Calculated properties

Rb₂CuGeCl₅ (space group Cmc2₁) by r2SCAN+rVV10 => valence-band separation E_v1 − E_v2 0.00 eV
La₆PdSe₅ (space group C2/m) by r2SCAN+rVV10 => volume per atom 28.2 Å3/atom